Simulation summary

bare Mo(110) vs. a-TiO2 (4.1 OH/nm²), initial uptake of MoCl5 after the inhibitor (dimethylamino)trimethylsilane (100 Pa; a full layer wherever it stays), precursor supplied at 10 Pa by transition-state theory on rev-vdW-DF2//r2SCAN+rVV10 (no better than guessing on published processes) (remark: this method missed its lab check on sticking probabilities; first steps on ideal surfaces, not a film's selectivity; one patch of a glass that a learned potential made; the limits are for a further step that takes 1 s or no time; this approach missed its lab check on selectivity; uptake on Mo(110) may be too high; uptake on TiO2 may be too high) -> lower limit of log10 of the uptake-rate ratio Mo(110)/TiO2 at 250 °C 9.0, lower limit of log10 of the uptake-rate ratio Mo(110)/TiO2 at 400 °C 8.2, upper bound for the uptake rate on Mo(110) relative to that on TiO2, as log10, at 250 °C 10.5, upper bound for the uptake rate on Mo(110) relative to that on TiO2, as log10, at 400 °C 9.3